{"compound": "NiCu₃Al", "space_group": "Cm, #8", "method": "PBEsol+SOC", "net magnetization [μB/atom]": 0.04}
{"compound": "CsReCl₆", "space_group": "R3̄, #148", "system": "(112̄0) surface plane, 14.0 Å thick film", "method": "HSE12s", "net magnetization [μB/atom]": 0.25}
{"compound": "MnRh₂Al", "space_group": "Fm3̄m, #225", "system": "(110) surface plane, 8.4 Å thick film", "method": "GGA-PBEsol", "net magnetization [μB/atom]": 1.02}
{"compound": "TiMnIrSn", "space_group": "F4̄3m, #216", "system": "(110) surface plane, 8.7 Å thick film", "method": "HSE06", "remark": "doubtful", "net magnetization [μB/atom]": 1.00}
{"compound": "Ni3Al", "space_group": "P63/mmc", "system": "(10-10) surface, 8.7 Å film", "method": "r²SCAN", "net magnetization [μB/atom]": 0.24}
{"compound": "CrRh₃", "space_group": "Pm3̄m, #221", "method": "AM05", "net magnetization [μB/atom]": 0.30}
{"compound": "Co₂Ni₂Cu₃", "space_group": "Cm, #8", "method": "HSE06", "net magnetization [μB/atom]": 0.77}
{"compound": "V₂GeO₆", "space_group": "C2/m, #12", "method": "GGA-PBEsol", "net magnetization [μB/atom]": 0.22}
{"compound": "SrLaNiO₄", "space_group": "I4mm, #107", "system": "(100) surface plane, 9.5 Å thick film", "method": "r²SCAN", "net magnetization [μB/atom]": 0.16}
{"compound": "HfIrCoAl", "space_group": "F-43m", "system": "(110) surface, 6.5 Å film", "method": "r²SCAN", "net magnetization [μB/atom]": 0.24}
{"compound": "Ni₈Al", "space_group": "I4/mmm, #139", "system": "(001) surface plane, 5.2 Å thick film", "method": "HISS", "remark": "doubtful: the cells may be in different spin or electronic states, so their differences needn't come from the stated change", "net magnetization [μB/atom]": 0.77}
{"compound": "Fe5Ni6Ge", "space_group": "Immm", "method": "HSE06", "remark": "doubtful: the cells may be in different spin or electronic states, so their differences needn't come from the stated change", "net magnetization [μB/atom]": 1.60}